DFT results

1. TaTiVN3 (P-6): r2SCAN E_f -1.34 eV/atom